First-principles data

| compound | symmetry | case | method | remark | surface energy [J/m^2] |
|---|---|---|---|---|---|
| tetragonal InPtRhSc(100) slab | I-4m2 | 8.5 Å film | HSE12s | doubtful: it includes the strain energy of another functional's geometry | 1.6 |
| tetragonal Pd7V(100) slab | I4/mmm | 9.7 Å film | r2SCAN meta-GGA | doubtful | 1.8 |
| tetragonal Pd5Sc4Y(110) slab | P4/mmm | 7.0 Å film | HISS | doubtful: it includes the strain energy of another functional's geometry | 1.2 |
| monoclinic In2Mg(001) slab | C2/c | 6.9 Å film | HSE06 hybrid DFT | doubtful: it includes the strain energy of another functional's geometry | 0.6 |
| Ti2VSi2Ge | Cmmm | (010) surface, 12.8 Å film | r2SCAN meta-GGA | - | 1.1 |
| hexagonal Ir3HfCa2(10-10) slab | P63/mmc | 9.8 Å film | PET-OMat-S (machine-learned potential) | - | 1.2 |
| monoclinic Bi3CuO6(110) slab | P2/m | 9.5 Å film | MACE-MPA-0+D3(BJ) (machine-learned potential) | - | 0.6 |
| orthorhombic GaInNSb(100) slab | Pmn21 | 5.7 Å film | DFT-LDA | doubtful: it includes the strain energy of another functional's geometry | 0.6 |